DFT results

Ag2O3 [Fdd2] was studied in hybrid DFT (HSE06), where its computed E_g equals 1.75 eV.